When KGdSSe (R3m, no. 160) (in the KLaSSe lattice) is calculated with PBEsol+U+SOC, the calculated band gap is 1.87 eV.

We ran mBJ on Rb3SbF6 (R3, no. 146) (+2% biaxial (0001) strain at constant perpendicular cell length) and found that its calculated band gap is 6.13 eV.

When InBiSe2 (Pm, no. 6) is calculated with HISS+SOC, the calculated band gap is 0.00 eV.

When Y2Pd2Co (Immm, no. 71) (at a pressure of 15 GPa) is calculated with AM05, the calculated band gap is 0.00 eV.